When Hf2TlC MAX phase is calculated with PBEsol, the electron-phonon resistivity at 300 K is 11 micro-ohm cm.